Computed values

| Crystal | Symmetry | Functional | V/N [Å³ per atom] |
|---|---|---|---|
| Cu2Bi2O2SSe | P4mm | LDA | 16 |
| tetragonal intermetallic MgNi | #123 | PET-OMAD-S (machine-learned potential) | 14 |